First-principles data

1. BeNa<sub>2</sub>P<sub>2</sub>Pb (space group P3m1): DFT-r2SCAN calculated energy gap 0.64 eV